Compound  Symmetry  System  Method  Remark  Result
clean Cu(111) surface  -  reaction RuO4 → RuO3* + O* at a full inhibitor layer of butanethiol (bound by BuSH → C4H9S* + ½ H2; 6.1 per nm²), surface cell area 1.48 nm²  r2SCAN+rVV10  not checked against measurements; includes a rearrangement of the surface; the inhibitors move aside, over an unknown barrier  reaction energy (from the separated reactants to the adsorbed products) -2.01 eV
low quartz (SiO2)  -  fluorine-fluorine pair (F(O)–F(O)), charge +1, spin 1/2, about C1 symmetry, nucleus: Si with 2 O at 1.58 Å and 2 F at 1.59 to 1.86 Å, 2.84 Å from the atom with the most spin  DD-PBE0 on HSE06 geometries  this charge is never the stable one; the isotropic part lacks core polarization  isotropic ²⁹Si hyperfine coupling a -125 MHz; axial ²⁹Si hyperfine coupling b (A∥ = a + 2b) -14.3 MHz
CH3OH_ad → CH3O_ad + H_ad on Al-terminated γ-TiAl (110)  -  -  harmonic transition-state theory on optB88-vdW//rev-vdW-DF2  the same calculation in rev-vdW-DF2 missed its lab check on barriers  log10 of the forward rate constant in s⁻¹ (200 °C) 11.0; log10 of the forward rate constant in s⁻¹ (300 °C) 11.3; log10 of the forward rate constant in s⁻¹ (400 °C) 11.6; log10 of the backward rate constant in s⁻¹ (300 °C, per site at unit coverages) -0.6; log10 of the reaction probability per collision from the gas (300 °C) 0.0
reactant complex of the gas-phase oxygen transfer RhCl(CO) + N2O → RhOCl(CO) + N2  -  triplet multiplicity  ωB97M-V//ωB97X-D3(BJ)  not checked against measurements  enthalpy at 298 K relative to the separated reactants -23.8 kJ/mol
rutile TiO2  No. 136  vacancy-aluminum pair (V(O)–Al(Ti)), charge +2, spin 1/2, about C1 symmetry, nucleus: Ti with 6 O at 1.87 to 2.18 Å, 2.18 Å from the atom with the most spin  DFT-HSE06  -  net p spin on the atom (in its PAW sphere) -0.002 electrons; net d spin on the atom (in its PAW sphere) -0.015 electrons
F occupying the oxygen site in amorphous 2:2:1 In-Ga-Zn oxide  -  at an O site originally bonded to In at 2.12 Å, Zn at 2.13 Å, In at 2.19 Å, In at 2.25 Å, Fermi level at the conduction band minimum, against ½F2 and ½O2  DFT-HSE06  a learned potential made the glass; not checked against measurements; one site in one model  formation energy (charge +1) -1.49 eV
the reaction PF2* → PF* + F* on Ni-terminated δ-Ni2Si(100) (axes b < a < c)  -  -  RPBE//rev-vdW-DF2  -  activation barrier from the adsorbed reactant 1.04 eV
amorphous indium zinc oxide with an atomic In:Zn ratio of 1:3  -  O atom (bonded to 2 In and 2 Zn; 3.05 Å from the defect) (the higher in coupling of 2 such) at an O vacancy holding one H (charge +1; as H on metal; the missing O was bonded to 1 In and 3 Zn; nearest metals Zn at 2.0 Å, Zn at 2.0 Å, In at 2.4 Å, Zn at 2.4 Å and Zn at 3.2 Å)  DFT-r2SCAN  such values missed their lab check; a learned potential made the glass  quadrupole coupling C_Q of ¹⁷O 1.60 MHz; field-gradient asymmetry η 0.75
fragmentation of adsorbed SiClCH3 into CH3 and SiCl adspecies on Si-terminated CoSi2(111)  -  -  rev-vdW-DF2  -  C-Si distance in the transition state (breaking bond) 2.31 Å; magnitude of the transition state's imaginary frequency (rigid slab) 262 cm-1; net Bader charge on the adsorbate in the transition state -0.21 e; zero-point correction to the forward barrier -0.05 eV
clean Ru(0001) surface  -  reaction Ru(EtCp)(NC4H4) → C11H12NRu* + H* (by C-H scission; Ru(EtCp)(NC4H4) = (ethylcyclopentadienyl)(pyrrolyl)ruthenium) at a full inhibitor layer of aniline (bound by aniline → C6H6N* + ½ H2; 1.9 per nm²), surface cell area 1.57 nm²  r2SCAN+rVV10  a spectator ligand has slipped on or left its metal; the inhibitors move aside, over an unknown barrier  reacting C-H distance at the transition state 1.72 Å; reacting H-Ru distance at the transition state 1.68 Å; reacting C-Ru distance at the transition state 2.75 Å
bare Mo(110)  -  Mo(CO)6 adsorbed on a full inhibitor layer of isopropanol (bound by iPrOH → C3H7O* + ½ H2; 3.9 per nm²), 1.54 nm² cell  optB88-vdW//r2SCAN+rVV10  not checked against measurements  molecular adsorption energy (negative if bound) -0.51 eV
the gas-phase dissociative ionization e⁻ + SiCl2I → SiCl2 + I⁺ + 2 e⁻  -  -  r2SCAN-D4//ωB97X-D3(BJ)  not checked against measurements  thermochemical threshold energy at 0 K 12.09 eV
gas-phase dissociative ionization e⁻ + Ga(MeCp)Me → GaMe + MeCp⁺ + 2 e⁻  -  -  ωB97M-V//ωB97X-D3(BJ)  not checked against measurements; a ground state's spin is unsure  thermochemical threshold energy at 0 K 9.11 eV
bond scission of adsorbed SiHCl2 that gives SiHCl* and Cl* on tungsten (110)  -  -  rev-vdW-DF2  not checked against measurements  reaction energy (each species adsorbed separately) -0.98 eV
otherwise clean Si(001)-2×1, with its top layer of Ge  -  reaction AsH* → As* + H* (decomposition of an adsorbed fragment; the group's H moves to a surface Ge atom that is two bonds from its site) bridging the two atoms of one dimer (Ge and Ge), cell area 2.36 nm²  r2SCAN+rVV10  -  change in the cell's outward dipole (at the transition state, from the surface before the step) -0.11 e Å; Hirshfeld charge of the reacting Ge atom (at the transition state) 0.01 e; Hirshfeld charge of the reacting As atom (at the transition state) -0.04 e; Hirshfeld charge of the reacting H atom (at the transition state) -0.06 e; change in the cell's outward dipole (with the products adsorbed, from the surface before the step) -0.09 e Å
RhSi  No. 198  freestanding NW (wire axis ∥ [100], D = 0.59 nm), 10 atoms/cell, cell formula Rh5Si5  RPBE on rescaled r2SCAN geometries  not checked against measurements; partly reconstructed from the ideal cut  excess energy over the bulk crystal (0 K) 0.729 eV/atom; excess energy per nominal surface area (0 K) 1.31 J/m²
the reaction Al(CH3CH(CH3)O)(N(CH3)2)* → Al(N(CH3)2)* + CH3CH(CH3)O* on Al-terminated Al3Ti(110)  -  -  RPBE//rev-vdW-DF2  this method puts whole depositions too far uphill  reaction energy (each species adsorbed separately) 0.67 eV
[Ru(OH)4(H2O)2](aq)  -  S = 1 state in an octahedral environment  ωB97M-V/SMD//B3LYP-D4 with no outer waters  -  HOMO energy -9.593 eV; LUMO energy (may be a diffuse state) -0.676 eV; continuum solvation energy -168.4 kJ/mol; dipole moment 7.55 D
amorphous multicomponent oxide with In, Ga and Zn cations in a mole ratio of 2:1:3  -  O atom (bonded to 1 In, 1 Ga and 1 Zn; 3.39 Å from the defect) at interstitial H (charge -1; as H on metal; nearest metals Zn at 1.6 Å, Zn at 1.7 Å, In at 2.9 Å, In at 3.1 Å and Zn at 3.3 Å)  HSE06 on r2SCAN geometries  such values missed their lab check; a learned potential made the glass; usually not the lowest form at this charge  quadrupole coupling C_Q of ¹⁷O 3.97 MHz
wurtzite AlN with 25% Zn and 12.5% Ta on the cation sublattice  -  unstressed single-domain crystal, disorder represented by a single Al30Zn12Ta6N48 quasirandom cell  DFT-HSE06  not checked against measurements  elastic constant C11 318 GPa; elastic constant C12 132 GPa; elastic constant C13 111 GPa; elastic constant C33 275 GPa; elastic constant C44 91 GPa
diamond-cubic Ge  Fd-3m  interstitial Al, in the lowest form on its migration path  DFT-HSE06  the same calculation in r2SCAN missed its lab check  isotropic principal value of the elastic dipole (positive if it expands the crystal) (charge +1, Fermi level at the valence band top) 9.8 eV
low-density amorphous structure of InGaZnO4 at 5.24 grams per cubic centimetre  -  In atom (bonded to 4 O at 2.03 to 2.13 Å), non-defective cell, melt-quench realization 2  r2SCAN with semicore states  such values missed their lab check, which had only other elements; a learned potential made the glass  quadrupole coupling C_Q of ¹¹⁵In 236 MHz
dissociative attachment process e + GaF(OH) → F⁻ + Ga(OH) in the gas phase  -  -  r2SCAN-D4//ωB97X-D3(BJ)  not checked against measurements  thermochemical threshold energy at 0 K 0.11 eV
Sr2Rh5B4  No. 69  r2SCAN-relaxed structure, a < b < c  DFT-r2SCAN  -  product ρλ of resistivity and mean free path (constant mean free path, along a) 17.9 ×10⁻¹⁶ Ω m²; product ρλ of resistivity and mean free path (constant mean free path, along b) 20.4 ×10⁻¹⁶ Ω m²; product ρλ of resistivity and mean free path (constant mean free path, along c) 19.7 ×10⁻¹⁶ Ω m²; product ρλ of resistivity and mean free path (constant mean free path, from the conductivity's mean over directions) 19.3 ×10⁻¹⁶ Ω m²
amorphous In-Ga-Zn oxide (In:Ga:Zn = 1:3:6)  -  Zn atom (neighbours O at 1.97, 2.03, 2.09 and 2.10 Å; H at 1.70 Å; nearest metal Zn at 2.95 Å; 1.7 Å from the defect) at interstitial H (charge 0; as H on metal; nearest metals Zn at 1.7 Å, In at 2.3 Å, Zn at 2.5 Å, Ga at 2.6 Å and Ga at 3.2 Å)  LAK on r2SCAN geometries  a learned potential made the glass; the structure isn't a minimum in HSE06; this form is never the stable one in HSE06  net s spin on the atom (in its PAW sphere) -0.013 electrons; net p spin on the atom (in its PAW sphere) 0.003 electrons; net d spin on the atom (in its PAW sphere) 0.070 electrons
amorphous multicomponent oxide with In, Ga and Zn cations in a mole ratio of 1:3:2  -  Ga atom (neighbours O at 1.86, 1.86 and 1.89 Å; nearest metal Ga at 3.08 Å; 1.73 Å from the defect) with the most spin in its sphere at an O vacancy (charge +1; the missing O was bonded to 1 In, 1 Ga and 1 Zn; nearest metals Ga at 1.7 Å, Zn at 2.0 Å, In at 2.5 Å, Ga at 3.1 Å and In at 3.5 Å)  LAK on r2SCAN geometries  not checked against measurements; a learned potential made the glass; the isotropic part lacks core polarization; this form is never the stable one in HSE06  isotropic ⁶⁹Ga hyperfine coupling 1534 MHz; principal ⁶⁹Ga hyperfine value (smallest in size) 1469 MHz; principal ⁶⁹Ga hyperfine value (middle in size) 1470 MHz; principal ⁶⁹Ga hyperfine value (largest in size) 1663 MHz
monoclinic ZrO2  No. 14  zirconium self-interstitial, charge -1, spin 1/2, about C1 symmetry, nucleus: Zr with 7 O at 2.10 to 2.36 Å and 1 Zr at 2.63 Å, 5.11 Å from the atom with the most spin  PBEsol on HSE06 geometries  hardly checked against measurements for such a metal; the orbital term is left out, and may be large; the isotropic part lacks core polarization  axial ⁹¹Zr hyperfine coupling b (A∥ = a + 2b) -3.99 MHz
GeH4 on the (001) face of fluorinated monoclinic HfO2 with 7.6 bridging F/nm²  -  undissociated, 0.95 molecules/nm²  r2SCAN+rVV10  one of several forms of this termination; the surface is metastable, as it has a lower form  shortest bond from adsorbate H to surface Hf 2.29 Å; largest change in Ge-H bond length on adsorption 0.020 Å
wet-etch step in which H3PO4 in water breaks the Ge-O bond of the GeO2 cluster model Ge(OH)F2-OGe(OH)3  -  3 extra explicit H2O, [etchant] = 1 M, associative pathway  r2SCAN-D4/SMD//B3LYP-D4  this method missed its lab check  Gibbs energy of the third intermediate relative to the separated reactants (adduct, 25 °C) -17.6 kJ/mol; Gibbs energy of the fourth intermediate relative to the separated reactants (adduct, 25 °C) -10.2 kJ/mol; Gibbs energy of the fifth transition state relative to the separated reactants (Ge-O breaks, 25 °C) -5.5 kJ/mol; Gibbs energy of the product complex relative to the separated reactants (25 °C) -13.1 kJ/mol
H-terminated Si(110) except at the reaction site  -  reaction Si2H6(g) → SiH3* + SiH3* (dissociative adsorption) at two top atoms that surface each other across a trough (bare Si and bare Si), 1.25 nm² supercell  transition-state theory on rev-vdW-DF2//r2SCAN+rVV10  r2SCAN+rVV10 missed its lab check on barriers; a barrierless path may exist  log10 of the rate of crossing the barrier in s⁻¹ (from the gas at 1 Torr, per free site, 400 °C) 1.6; log10 of the rate of crossing the barrier in s⁻¹ (from the gas at 1 Torr, per free site, 600 °C) 1.8; log10 of the rate of crossing the barrier in s⁻¹ (from the gas at 1 Torr, per free site, 800 °C) 2.0; log10 of the rate of crossing the barrier in s⁻¹ (from the gas at 1 Torr, per free site, 1000 °C) 2.2; log10 of the rate constant of crossing the barrier in s⁻¹ (from the adsorbed state, 400 °C) 9.0; log10 of the rate constant of crossing the barrier in s⁻¹ (from the adsorbed state, 600 °C) 9.5
bare Ir(111)  -  surface Ir atom (bonded to 9 Ir, and to I and Ti of the adsorbate; 0.1 Å above the adsorbate-free surface's top heavy atom; one of 2 alike) beside reacted TiI4 (split into I2Ti (on Ir) and 2 × I (on Ir)), coverage 0.98 per nm²  r2SCAN+rVV10  other products may be lower  shortest bond length Ir-Ir 2.68 Å; longest bond length Ir-Ir 2.77 Å; bond length Ir-I (to the adsorbate) 2.79 Å; bond length Ir-Ti (to the adsorbate) 3.06 Å
β-PbF2 (111) surface  -  reaction Pb* + 2 F* + Al(CH3)3(g) → Pb vacancy + PbF(CH3)(g) + AlF(CH3)2(g) at a top Pb atom (originally bonded to 7 F), 1.35 nm² supercell  RPBE//r2SCAN+rVV10  r2SCAN+rVV10 missed its lab check on which materials etch; the vacancy's form may be peculiar to r2SCAN+rVV10  overall reaction energy per atom removed 2.46 eV